First-principles data

Formula; Theory; Remark; Minimum energy thermochemically required for the reaction at 0 K [eV]
gas-phase dissociative ionization e⁻ + MoCp(allyl) → Mo(allyl)⁺ + Cp + 2 e⁻; r²SCAN-D4//ωB97X-D3(BJ); "not checked against measurements; a ground state's spin is unsure"; 10.03